First-principles data

a-In-Zn-O (cation ratio In:Zn = 2:1), In atom (bonded to 6 O at 2.11 to 2.27 Å), defect-free quenched configuration #4
functional: LAK on r2SCAN geometries
remark: such values missed their lab check, which had only other elements; a learned potential made the glass
indium-115 quadrupolar coupling C_Q: 168 MHz